Formula; Symmetry; Theory; Remark; Result; experiment
C30H30HgN4; P-1; r2SCAN+rVV10; -; average volume per atom 9.1 Å^3/atom; -
monoclinic PtGeF6; C2/m, #12; r2SCAN+rVV10; -; "electron effective mass along b 1.4 m_0; me* (2° from [001]) 6.1 m_0"; -
Y5Ni2Sb; I4/mcm; DFT-r2SCAN; metallic, and in good metals electrons carry most of the heat; "bulk/shear modulus ratio 2.73; longitudinal wave speed cL 4.15 km s⁻¹; S-wave velocity VS 2.06 km s⁻¹; average sound velocity 2.31 km s⁻¹; θ_Debye 237 K; amorphous limit of the lattice thermal conductivity 0.55 W/(m·K)"; -
orthorhombic Ac2PuTe3; Immm, #71; r2SCAN+rVV10; -; total DOS at the Fermi energy calculated with SOC 0.73 per eV per atom; -
monoclinic Ba4PdPtI2; P2/m, #10; r2SCAN+rVV10; -; formation energy from the elements -1.22 eV/atom; -
orthorhombic La5Ti5O17; Pnnm, #58; DFT-HSE06; -; max abs(m) in Ti atomic spheres 0.23 μB; -
NaGaOSe; Pmc21; DFT-r2SCAN; -; "electron density-of-states effective mass 0.27 m_0; CB effective density of states at 300 K 3.5e+18 cm⁻³; CB1–CB2 separation 1.76 eV; effective mass of holes 1.2 m_0; hole density-of-states effective mass 3.1 m_0; NV (300 K) 1.3e+20 cm⁻³"; -
rhombohedral La8P3NTe4; R-3m, #166; r2SCAN+rVV10; -; "unscreened Drude ħω_p 2.63 eV; minimum unscreened ħω_p over polarizations 1.76 eV; ħω of the lowest plasmon 14.45 eV; αs (opaque sample) 67 %; visible light transmittance of a 10 nm film 61 %; width of the hyperbolic region 0.00 eV"; -
trigonal Mg3Ni9C2P; P-3m1, #164; DFT-r2SCAN; -; "Re(ε) at 633 nm -5.6; imaginary permittivity ε″ at 633 nm 15"; -
monoclinic YCrW2O8; P2/c, #13; r2SCAN+U; -; "magnetic ordering (Curie) temperature 108 K; magnetic ordering temperature in the mean-field approximation 185 K; Curie-Weiss temperature θCW 131 K; bandwidth of spin-wave excitations 116 meV; spin stiffness D 86 meV Å²; A_exch 1.2 pJ/m"; -
tetragonal Zr3Mo; P4/mmm, #123; DFT-r2SCAN; elastically unstable; "elastic stiffness constant C11 189 GPa; elastic stiffness constant C12 76.7 GPa; elastic stiffness constant C13 81.3 GPa; elastic stiffness constant C33 142 GPa; elastic stiffness constant C44 -9.0 GPa; elastic stiffness constant C66 23.7 GPa"; -
orthorhombic K2CuNbS4; Fddd, #70; r2SCAN+rVV10; -; "electric field gradient Vzz at S 3.99 ×10²¹ V/m²; electric field gradient asymmetry η at the sulfur nucleus 0.39; S quadrupolar coupling constant CQ (absolute value) 6.70 MHz; highest S NQR frequency 3.43 MHz"; -
orthorhombic MnFeO3; Ibca, #73; r2SCAN+U shifted to the HSE06 gap; -; "refractive index in the long-wavelength limit 2.30; ε_inf 5.28; n(589 nm) 2.43; optical birefringence (λ → ∞) 0.042; birefringence (λ = 589 nm) 0.041; direct absorption edge (α = 1 μm⁻¹) 2.91 eV"; -
tetragonal BaAgIn2Ge; I4mm, #107; DFT-r2SCAN; metallic, and in good metals electrons carry most of the heat; "bulk/shear modulus ratio 1.89; longitudinal wave speed cL 3.53 km s⁻¹; S-wave velocity VS 1.97 km s⁻¹; average sound velocity 2.19 km s⁻¹; θ_Debye 219 K; amorphous limit of the lattice thermal conductivity 0.47 W/(m·K)"; -
monoclinic NaAg2Bi3S6; C2/m, #12; DFT-r2SCAN; -; "electric field gradient Vzz at Na 0.10 ×10²¹ V/m²; electric field gradient asymmetry η at the sodium nucleus 0.03; Na quadrupolar coupling constant CQ (absolute value) 0.252 MHz; highest Na NQR frequency 0.126 MHz; electric field gradient Vzz at Ag -0.65 ×10²¹ V/m²; electric field gradient asymmetry η at the silver nucleus 0.65"; -
monoclinic Ti2Ta4Al3C3; C2/c, #15; DFT-r2SCAN; -; average volume per atom 14.1 Å^3/atom; -
tetragonal Mg4TeSe2S; P-4m2, #115; r2SCAN+rVV10; -; "electric field gradient Vzz at Te 9.90 ×10²¹ V/m²; electric field gradient asymmetry η at the tellurium nucleus 0.00; electric field gradient Vzz at Se -0.85 ×10²¹ V/m²; electric field gradient asymmetry η at the selenium nucleus 0.91; electric field gradient Vzz at S -2.28 ×10²¹ V/m²; electric field gradient asymmetry η at the sulfur nucleus 0.00"; -
Sc3RhPdPtGa3; P-6; DFT-r2SCAN; -; "interband contribution to ε2 at 0.5 eV 52; interband contribution to ε2 at 0.75 eV 45; interband contribution to ε2 at 1 eV 26; interband contribution to ε2 at 1.25 eV 27; interband contribution to ε2 at 1.5 eV 20; interband contribution to ε2 at 2 eV 19"; -
Pd14AuSb; Amm2; DFT-r2SCAN; -; total DOS at the Fermi energy calculated with SOC 1.23 per eV per atom; -
triclinic TiO; P1, #1; r2SCAN+U; -; formation energy from the elements -2.57 eV/atom; TiO (phase not stated): formation enthalpy -543 kJ/mol, or -2.8139 eV/atom (298 K)
trigonal RbCaNpBr6; P-31c, #163; DFT-HSE06; -; calculated band gap 3.79 eV; -
hexagonal SnNb3Se6; P63/mcm, #193; DFT-r2SCAN; -; "minimum niobium–selenium bond distance d_min 2.60 angstrom; minimum tin–selenium bond distance d_min 2.94 angstrom"; -
orthorhombic VWMo4; Cmmm, #65; DFT-r2SCAN; -; "width of the hyperbolic region 0.00 eV; average imaginary part of the interband relative permittivity (800–2500 nm) 29"; -
monoclinic RbPaVO5; C2/c, #15; DFT-HSE06; -; "calculated lowest direct bandgap 2.35 eV; calculated band gap including spin-orbit coupling 2.24 eV"; -
hexagonal Sb3NS3; P63/m, #176; r2SCAN+rVV10; -; energy separation between the two highest valence bands 0.00 eV; -
Y2CoRhGa4; Amm2; DFT-r2SCAN; -; "logarithmic volume derivative of the magnetic moment 2.33; bulk modulus (K) 92.6 GPa"; -
monoclinic NaZrBr4; P2/m, #10; r2SCAN+rVV10; -; "energy above the ground-state hull 59 meV/atom; cohesive energy of the solid 3.77 eV/atom; ρ 4.14 g/cc"; -
NbPtSi; Pnma; DFT-r2SCAN; -; ρλ along the worst axis 25.6 ×10⁻¹⁶ Ω m²; -
SrLa2Te4; Cmcm; r2SCAN+rVV10; -; average volume per atom 38.1 Å^3/atom; -
orthorhombic Fr2CoS2; Ibam, #72; r2SCAN+rVV10; -; "average volume of francium atoms by Bader partitioning 41.5 Å³; average volume of cobalt atoms by Bader partitioning 12.6 Å³; average volume of sulfur atoms by Bader partitioning 32.7 Å³"; -
monoclinic Cu3SeCl2; Cc, #9; DFT-r2SCAN; -; "3d orbital population per Cu atom (occupied states) 9.7; centre of gravity of the occupied Cu 3d states with respect to the Fermi energy -1.73 eV; 4p orbital population per Se atom (occupied states) 4.9; centre of gravity of the occupied Se 4p states with respect to the Fermi energy -3.18 eV; 3p orbital population per Cl atom (occupied states) 5.6; centre of gravity of the occupied Cl 3p states with respect to the Fermi energy -5.22 eV"; -
monoclinic C3H2K2O5; P21/c, #14; r2SCAN+rVV10; -; incompressibility 30 GPa; -